First-principles data

| formula | system | theory | remark | result |
|---|---|---|---|---|
| GaN | complex formed by an interstitial F atom and a Ga vacancy (F_i–V_Ga), net magnetization 0 μB (q = -2), 1 μB (q = -3) | DD-r2SCAN | one charge is never the lowest (negative U) | triple acceptor level (-2/-3) above Ev 2.91 eV; triple acceptor level (-2/-3) below Ec 0.78 eV |
| reaction Hf(N(CH3)2)4(NH2)* + H* → Hf(N(CH3)2)3(NH2)* + HN(CH3)2* on Hf/N-terminated HfN(100) | - | RPBE//rev-vdW-DF2 | this method puts whole depositions too far uphill | reaction energy with each species adsorbed separately -0.21 eV |